Simulation summary

reduced-density amorphous InGaZnO₄ (ρ = 5.24 g cm⁻³), O atom (bonded to 2 In and 1 Ga; 3.42 Å from the defect) at an O vacancy holding one H (charge -1; as H on metal; the missing O was bonded to 1 In and 2 Zn; nearest metals In at 1.7 Å, Zn at 1.8 Å, Zn at 1.9 Å, Zn at 2.5 Å and Zn at 3.2 Å); r2SCAN (remark: not checked against measurements; a learned potential made the glass; metals trap two of the electrons, and in HSE06 such forms are almost never as stable as charge +1; without the cell's charged background, about 0.2 eV higher per unit of positive charge; with the core hole its sign may differ); initial-state chemical shift of the O 1s binding energy from its mean in the defect-free film -0.47 eV; initial-state O 1s core-level shift (CLS) from the same atom's binding energy in the pristine structure -0.32 eV
amorphous In-Ga-Zn oxide (In:Ga:Zn = 5:1:6), O atom (bonded to 3 In and 1 Zn; 2.94 Å from the defect) at interstitial H (charge -1; as a hydroxyl; nearest metals Zn at 2.4 Å, Zn at 2.5 Å, In at 2.7 Å, Zn at 2.9 Å and Zn at 3.3 Å); r2SCAN (remark: not checked against measurements; a learned potential made the glass; it may ionize in a larger cell; metals trap two of the electrons, and in HSE06 such forms are almost never as stable as charge +1; without the cell's charged background, about 0.2 eV higher per unit of positive charge; with the core hole its sign may differ); initial-state chemical shift of the O 1s binding energy from its mean in the defect-free film 0.26 eV; initial-state O 1s core-level shift (CLS) from the same atom's binding energy in the pristine structure -0.12 eV